Calculated properties

* MgY₂O₄ (Cmce): DFT-PBEsol E_form -3.30 eV per atom
* Ba₂CaMnO₆ (Fm3̄m): DFT-r2SCAN E_form -2.50 eV per atom
* In₂GaAlN₄ (Amm2): PET-OMat-S (machine-learned potential) E_form -0.41 eV per atom
* CrAu2 (I4/mmm): rev-vdW-DF2 (remark: doubtful: it includes the strain energy of another functional's geometry) E_form 0.12 eV per atom
* BaPd₂Si₂ (P4/nmm): MS-B86bl E_form -0.62 eV per atom
* Y₅Ti₃N₈ (I4/mmm), C2/m site ordering, fraction of unlike pairs = 58%: SevenNet-0 (machine-learned potential) E_form -1.56 eV per atom
* Y₂AsBi (P4/mmm): MS-B86bl E_form -1.22 eV per atom
* TiTaNiSi₃ (Amm2): DFT-PBEsol E_form -0.50 eV per atom